Simulation summary

* La3Ni(010) surface (space group Pnma, orthorhombic): DFT-r2SCAN work function 2.70 eV
* spinel AlV2O4(312) surface (space group Fd-3m, cubic): DFT-r2SCAN work function 3.51 eV
* MgTi4N5(010) surface (space group Immm, orthorhombic): DFT-r2SCAN work function 2.75 eV
* B2 TiRe(111) surface: DFT-r2SCAN work function 4.11 eV
* MnFeB(131) surface (space group Fmmm, orthorhombic): DFT-r2SCAN work function 4.44 eV
* alpha-protactinium metal(310) surface: DFT-r2SCAN work function 3.35 eV
* Ta8W(301) surface (space group I4/mmm, tetragonal): r2SCAN+rVV10 work function 4.94 eV
* LuNiSi2 (space group Cmcm), (001) surface, no spin: DFT-r2SCAN work function 4.27 eV
* Hf2TiN3(110) surface (space group I4/mmm, tetragonal): DFT-PBEsol work function 2.44 eV
* Mo2Be3B2(150) surface (space group Cmmm, orthorhombic): DFT-r2SCAN work function 4.73 eV
* Mg2ZrIr3 (space group Cmmm), (100) surface: DFT-PBEsol work function 4.46 eV
* PbPo2(001) surface (space group I4/mcm, tetragonal): r2SCAN+rVV10 work function 3.77 eV
* YWN2(012) surface (space group Pnma, orthorhombic): DFT-r2SCAN work function 3.70 eV
* Nb8Zn(301) surface (space group I4/mmm, tetragonal): DFT-r2SCAN work function 4.49 eV
* Fe5Sn(311) surface (space group Cmmm, orthorhombic): DFT-r2SCAN work function 4.55 eV
* Cu2MoBr6(10-17) surface (space group R-3, rhombohedral): r2SCAN+rVV10 work function 6.04 eV
* Zr3GaC(150) surface (space group Cmcm, orthorhombic): DFT-r2SCAN work function 3.50 eV
* Tm2SnTe(001) surface (space group I41/amd, tetragonal): DFT-r2SCAN work function 4.00 eV
* Lu3Pd2Ga9(012) surface (space group Immm, orthorhombic): DFT-PBEsol work function 4.06 eV
* SrRh2P2(001) surface (space group I4/mmm, tetragonal): DFT-r2SCAN work function 1.65 eV
* HfRh3B (space group Pm-3m), (210) surface: r2SCAN+rVV10 work function 4.22 eV
* CsMnAs(001) surface (space group P4/nmm, tetragonal): r2SCAN+rVV10 work function 1.56 eV
* Sc3CoC4(100) surface (space group Immm, orthorhombic): r2SCAN+rVV10 work function 3.77 eV
* Sc2S(110) surface (space group P4/nmm, tetragonal): r2SCAN+rVV10 work function 3.21 eV
* Hf4RuCu(110) surface (space group P4/mmm, tetragonal): DFT-r2SCAN work function 4.06 eV
* Pt7SnSi2(112) surface (space group I4/mmm, tetragonal): DFT-r2SCAN work function 4.89 eV
* C40 vanadium disilicide(10-11) surface: DFT-r2SCAN work function 4.72 eV; vs experimental value: VSi2 (P6222): work function 3.2 eV (298 K)
* Sc2PtSi(110) surface (space group Fm-3m, cubic): DFT-r2SCAN work function 3.45 eV
* Zr5Ga3(211) surface (space group I4/mcm, tetragonal): DFT-r2SCAN work function 3.34 eV
* Sc4InN3 (space group P63/mmc), (10-12) surface: r2SCAN+rVV10 work function 3.13 eV
* MnIr5(111) surface (space group P2/m, monoclinic): DFT-r2SCAN work function 5.28 eV
* Zr2NbGe2(310) surface (space group P4/mbm, tetragonal): DFT-r2SCAN work function 4.04 eV